Calculated properties

Ag3ZnF6 (P21/c) by r2SCAN => cell volume per atom 13.6 Å³/atom